formula & symmetry & method & elastic stiffness coefficient c$_{44}$ [GPa] & largest normal-mode wavenumber at the simulation cell's Brillouin-zone center [cm^-1] \\
\hline
Pb$_{2}$ZrTiO$_{6}$ & P4/mmm & SevenNet-l3i5 (machine-learned potential) & 69.07 & 764.0 \\